Calculated properties

| crystal | space group | case | functional | remark | result |
|---|---|---|---|---|---|
| Ag2SiS3 | Cmc21 | - | HSE12s | - | calculated smallest valence-to-conduction band gap at the same k-point 2.976 eV; hole conductivity effective mass (directional harmonic mean) 0.845 mₑ |
| (001) Ni₅Ga₆ surface | Immm, orthorhombic | 17.8 Å thick film | SevenNet-0 (machine-learned potential) | - | E_surf 0.82 J/m2 |
| potassium azide (KN₃) | R-3m, rhombohedral | (11-20) face, 8.3 Å thick film | HSE06 | - | calculated band gap Eg 4.79 eV |
| HfTiGe | I4/mmm, tetragonal | - | WC | doubtful: it includes the strain energy of another functional's geometry | E_form -0.72 eV per atom |
| Zr₄GaPN₂ | P-6m2, hexagonal | point defect C_N, 1 out of 8 | r²SCAN+D3(BJ)-ATM | - | DOS near EF (about ±0.4 eV) 0.266 states/eV per atom |
| (110) CoPt₂Ni surface | P4/mmm, tetragonal | 3.8 Å thick film | r2SCAN | - | magnetic moment per atom 1.01 Bohr magnetons per atom |
| (001) YGaF₆ surface | Fm-3m, cubic | 12.2 Å thick film | r²SCAN+D3(BJ)-ATM | - | electron affinity 2.87 eV |
| Zr₂TaNb₂VN₂ | I4mm, tetragonal | - | SevenNet-l3i5 (machine-learned potential) | - | cell volume per atom 15.1 A^3/atom |
| SrCuCo₂F₈ | Cmmm, orthorhombic | - | MACE-MPA-0 (machine-learned potential) | - | incompressibility 60 GPa |
| NaO4I | C2/c | Mg substituting for Na, 1 in 4 | r2SCAN | - | unit-cell edge length a 7.246 angstrom; b lattice parameter 11.85 angstrom; c lattice constant 5.165 angstrom; ⟨dNN⟩ (dopant site, 8-fold coordination) 2.348 angstrom; atomic volume change ΔΩ/Ω0 -5.036 % |
| Sc₄TeSe₃Cl₄ | Fmm2, orthorhombic | - | LDA | doubtful: it includes the strain energy of another functional's geometry | mixing enthalpy with respect to Pmmn ScSeCl and Pmmn ScTeCl 10.61 meV per atom |
| Zr₂TiS₃Se₃ | - | point defect Sn_Zr (next to 3 S and 3 Se) in a sheet, 1 out of 6 | TM | - | electron affinity 5.67 eV |
| Sr2NiGe | R3m | (11-20) surface, 4.2 Å film | HSE06 | doubtful: it includes the strain energy of another functional's geometry | E_surf 0.65 J/m2 |
| MoWFe₆Si₄ | I4/mmm, tetragonal | - | r2SCAN | doubtful: two programs disagree under PBEsol | real refractive index (589 nm) 4.602; k (589 nm) 3.407; k (193 nm) 1.982 |
| CuCoAl | P-62m, hexagonal | - | r2SCAN | - | E_form -0.11 eV per atom |
| Y₅ZrN₆ | C2/m, monoclinic | point defect B_N (site 1 of 2), 1 out of 18 | LDA | doubtful: it includes the strain energy of another functional's geometry | substitutional energy 5.53 eV |